DFT results

With r2SCAN+U, we obtain for BaCuO2(O2) (space group No. 2) (remark: without scattering by spins) a BTE-calculated LTC along the a axis at 300 K using r2SCAN+U of 2.57 W/(m K), a r2SCAN+U phonon thermal conductivity in the b direction at 300 K from the Boltzmann transport equation of 2.76 W/(m K), a κph ∥ c (300 K, BTE, r2SCAN with Hubbard U) of 2.38 W/(m K), a largest eigenvalue of κ_lat (r2SCAN+U, phonon BTE, T = 300 K) of 3.28 W/(m K) and an average lattice thermal conductivity of the isotopically pure crystal at 300 K (BTE, r2SCAN+U) of 2.66 W/(m K). With r2SCAN+rVV10, we obtain for PdSiS (space group P213) a net spin moment of 0.00 μB/atom. Calculations on sulvanite-type Cu3NbTe4 with r2SCANh yield a formation energy per atom of -0.41 eV atom⁻¹. With r2SCAN, we obtain for a (3 3 1)-oriented surface of Pd6HfO8 (space group No. 225) (remark: may be polar) a surface energy per unit area of 1.30 J/m². With r2SCAN, with independent particles, we obtain for TaNbN2 (space group P-6m2) a k (film, λ = 365 nm) of 2.16 and a refractive index n of the film at 365 nm of 3.82. With r2SCAN, we obtain for LaRu2RhB2 (space group No. 51) a V/N of 13.6 Å³ per atom. With r2SCAN, we obtain for CaY3O2N2 (space group No. 156) a modulus of rigidity of 12 GPa and an E of 34 GPa. Calculations on MgBe3Se4 (space group No. 215) (temperature: 300) with r2SCAN+rVV10 yield a κL along c at 300 K (r2SCAN-BTE) of 29.16 W/(m K). Calculations on SrCa3Sb4S8F4 (space group P1) with r2SCAN+rVV10 yield a modulus of rigidity of 16 GPa and an E of 42 GPa. Calculations on Li2WO4 (space group No. 12) with r2SCANh (remark: without LO-TO splitting) yield a top zone-centre optical mode of 865 cm-1. With HSE06 with spin-orbit coupling where it matters, over all directions, we obtain for Pt3As2Se9 (space group P31m) (carriers: electrons) a conduction-band effective mass of 1.07 m_e. Calculations on V6Pd2Au7N3 (space group No. 164) with r2SCAN yield a formation energy per atom of -0.54 eV atom⁻¹. Calculations on Hg3CdAu8O16 (space group No. 81) with r2SCAN+rVV10 yield a V/N of 12.9 Å³ per atom. Calculations on TaNb2Sn (space group No. 63) with Eliashberg theory (on r2SCAN's linear response, with PBEsol's spin-orbit correction) yield a coherence length ξ of the defect-free superconductor of 64 nm, a r2SCAN λ⟨ω²⟩ with spin-orbit correction where applied of 185 meV² and a logarithmic average phonon frequency ω_log in r2SCAN, including any spin-orbit correction of 13.5 meV. Calculations on Se5S (space group P2/c) (temperature: 600, bands: hse06, carriers: holes, doping: 19) with AMSET without the carriers' screening of phonons (r2SCAN's bands fitted to HSE06's, with spin-orbit coupling) yield a S (AMSET, p = 10¹⁹ cm⁻³, T = 600 K) of 429 μV K⁻¹. With r2SCAN+U, we obtain for CaMo2O4 (space group No. 227) a calculated bandgap of 3.03 eV.